DFT results

Within hybrid DFT (HSE06), Fe migration by the interstitial mechanism in 4H-SiC (space group P63mc) (path: the lowest for long-range travel within one plane, charge +2) (remark: a change of spin could lower the barrier; a rival form or path lies close; the supercell may bias an open shell's anisotropy; not checked against measurements) is found to have a lowest eigenvalue of the saddle-point elastic dipole tensor relative to the orientation-averaged ground state (positive for lattice expansion) of 3.2 eV, a middle principal value of the elastic dipole difference between the transition state and the orientational average of the ground state, positive for expansion of 14.6 eV and a ΔP_max, largest principal elastic dipole of the transition state after subtracting the orientation-averaged ground-state dipole (positive for dilatation of the crystal) of 24.8 eV.
S_i migration in alpha-aluminium oxide (space group R-3c) (path: the lowest for long-range travel, charge +2) was studied in hybrid DFT (HSE06) (remark: a rival form or path lies close; not checked against measurements), where its lowest eigenvalue of the saddle-point elastic dipole tensor relative to the orientation-averaged ground state (positive for lattice expansion) equals -9.4 eV, its middle principal value of the elastic dipole difference between the transition state and the orientational average of the ground state, positive for expansion equals -1.1 eV and its ΔP_max, largest principal elastic dipole of the transition state after subtracting the orientation-averaged ground-state dipole (positive for dilatation of the crystal) equals 25.3 eV.
Diffusion of the N_O-V_O complex in β-gallia (path: the lowest for long-range travel along one line, charge +1) was studied in DFT (PBEsol) (remark: a rival form or path lies close; not checked against measurements), where its lowest eigenvalue of the saddle-point elastic dipole tensor relative to the orientation-averaged ground state (positive for lattice expansion) equals -4.2 eV, its middle principal value of the elastic dipole difference between the transition state and the orientational average of the ground state, positive for expansion equals -0.9 eV and its ΔP_max, largest principal elastic dipole of the transition state after subtracting the orientation-averaged ground-state dipole (positive for dilatation of the crystal) equals 2.4 eV.
Within DFT (r2SCAN), S_i migration in β-silicon nitride (space group P63/m) (path: the lowest for long-range travel along one line, charge -2) (remark: a rival form or path lies close; not checked against measurements) is found to have a lowest eigenvalue of the saddle-point elastic dipole tensor relative to the orientation-averaged ground state (positive for lattice expansion) of -2.8 eV, a middle principal value of the elastic dipole difference between the transition state and the orientational average of the ground state, positive for expansion of -0.8 eV and a ΔP_max, largest principal elastic dipole of the transition state after subtracting the orientation-averaged ground-state dipole (positive for dilatation of the crystal) of 3.2 eV.
Diffusion of the C_N-V_N complex in aluminum nitride (path: the lowest for long-range travel within one plane, charge +2) was studied in hybrid DFT (HSE06) (remark: a rival form or path lies close; not checked against measurements), where its lowest eigenvalue of the saddle-point elastic dipole tensor relative to the orientation-averaged ground state (positive for lattice expansion) equals -8.4 eV, its middle principal value of the elastic dipole difference between the transition state and the orientational average of the ground state, positive for expansion equals 0.4 eV and its ΔP_max, largest principal elastic dipole of the transition state after subtracting the orientation-averaged ground-state dipole (positive for dilatation of the crystal) equals 13.9 eV.
Na_i migration in cuprite dicopper oxide (path: the lowest for long-range travel, charge +1) was studied in DFT (r2SCAN) (remark: not checked against measurements), where its lowest eigenvalue of the saddle-point elastic dipole tensor relative to the orientation-averaged ground state (positive for lattice expansion) equals -2.8 eV, its middle principal value of the elastic dipole difference between the transition state and the orientational average of the ground state, positive for expansion equals -2.5 eV and its ΔP_max, largest principal elastic dipole of the transition state after subtracting the orientation-averaged ground-state dipole (positive for dilatation of the crystal) equals 2.5 eV.
Ti migration by the interstitial mechanism in monoclinic HfO2 (space group P21/c) (path: the lowest for long-range travel along one line, charge +2) was studied in hybrid DFT (HSE06) (remark: a change of spin could lower the barrier; not checked against measurements), where its lowest eigenvalue of the saddle-point elastic dipole tensor relative to the orientation-averaged ground state (positive for lattice expansion) equals -2.5 eV, its middle principal value of the elastic dipole difference between the transition state and the orientational average of the ground state, positive for expansion equals 12.6 eV and its ΔP_max, largest principal elastic dipole of the transition state after subtracting the orientation-averaged ground-state dipole (positive for dilatation of the crystal) equals 26.2 eV.
Li_i migration in gallium(III) nitride (path: the lowest for long-range travel along one line, charge +1) was studied in DFT (r2SCAN) (remark: not checked against measurements), where its lowest eigenvalue of the saddle-point elastic dipole tensor relative to the orientation-averaged ground state (positive for lattice expansion) equals -2.3 eV, its middle principal value of the elastic dipole difference between the transition state and the orientational average of the ground state, positive for expansion equals 4.0 eV and its ΔP_max, largest principal elastic dipole of the transition state after subtracting the orientation-averaged ground-state dipole (positive for dilatation of the crystal) equals 4.0 eV.
Zr_i migration in CuAu-type GaInAs2 (an ordered alloy, path: the lowest for long-range travel within one plane, charge +2) was studied in DFT (r2SCAN) (remark: not checked against measurements), where its lowest eigenvalue of the saddle-point elastic dipole tensor relative to the orientation-averaged ground state (positive for lattice expansion) equals -6.0 eV, its middle principal value of the elastic dipole difference between the transition state and the orientational average of the ground state, positive for expansion equals -3.2 eV and its ΔP_max, largest principal elastic dipole of the transition state after subtracting the orientation-averaged ground-state dipole (positive for dilatation of the crystal) equals -0.2 eV.
Within hybrid DFT (HSE06), As_i migration in IGZO (space group P2/m) (with its cations ordered, path: the lowest for long-range travel along one line, charge +3) (remark: a rival form or path lies close; not checked against measurements) is found to have a lowest eigenvalue of the saddle-point elastic dipole tensor relative to the orientation-averaged ground state (positive for lattice expansion) of -4.1 eV, a middle principal value of the elastic dipole difference between the transition state and the orientational average of the ground state, positive for expansion of 3.5 eV and a ΔP_max, largest principal elastic dipole of the transition state after subtracting the orientation-averaged ground-state dipole (positive for dilatation of the crystal) of 9.6 eV.
Diffusion of the Al_In-V_In complex in indium(III) phosphide (path: the lowest for long-range travel, charge -3) was studied in hybrid DFT (HSE06) (remark: the same calculation in r2SCAN missed its lab check), where its lowest eigenvalue of the saddle-point elastic dipole tensor relative to the orientation-averaged ground state (positive for lattice expansion) equals -5.2 eV, its middle principal value of the elastic dipole difference between the transition state and the orientational average of the ground state, positive for expansion equals -3.4 eV and its ΔP_max, largest principal elastic dipole of the transition state after subtracting the orientation-averaged ground-state dipole (positive for dilatation of the crystal) equals 3.7 eV.
Within DFT (r2SCAN), diffusion of the Ga_C-V_C complex in cubic diamond (carbon) (path: the lowest for long-range travel, charge -2) (remark: depends on the cell's size; this method missed its lab check) is found to have a lowest eigenvalue of the saddle-point elastic dipole tensor relative to the orientation-averaged ground state (positive for lattice expansion) of -19.8 eV, a middle principal value of the elastic dipole difference between the transition state and the orientational average of the ground state, positive for expansion of 17.0 eV and a ΔP_max, largest principal elastic dipole of the transition state after subtracting the orientation-averaged ground-state dipole (positive for dilatation of the crystal) of 48.0 eV.